{"compound": "single-silanol-terminated (101) surface of α-cristobalite SiO2 with a hydroxyl density of 4.9 nm⁻²", "system": "etch step (*O)2(*S)SiF + HF(g) + H2O(g) → (*O)2SiF2 + *SH + H2O(g) (HF breaking the Si-S back bond, with H2O as the proton's relay; S in place of one of the site's O neighbours), 1.63 nm² surface cell", "method": "transition-state theory on rev-vdW-DF2//r2SCAN+rVV10", "remark": "r2SCAN+rVV10 missed its lab check on barriers; the products lie above the transition state", "log10 of the forward rate constant (s⁻¹) at 25 °C, starting from the adsorbed reactant": -3.1, "log10 of the forward rate constant (s⁻¹) at 250 °C, starting from the adsorbed reactant": 3.4, "log10 of the forward rate constant (s⁻¹) at 600 °C, starting from the adsorbed reactant": 6.8}
{"compound": "otherwise H-covered Si(110)", "system": "reaction F* + H* → HF(g) (recombinative desorption) at two bonded surface atoms (Si-F and Si-H), 1.25 nm² cell", "method": "transition-state theory on HSE06-D3(BJ)//r2SCAN+rVV10", "remark": "r2SCAN+rVV10 missed its lab check on barriers; the products lie above the transition state", "log10 of the rate constant in s⁻¹ at 400 °C": -8.9, "log10 of the rate constant in s⁻¹ at 600 °C": -3.8, "log10 of the rate constant in s⁻¹ at 800 °C": -0.6, "log10 of the rate constant in s⁻¹ at 1000 °C": 1.6}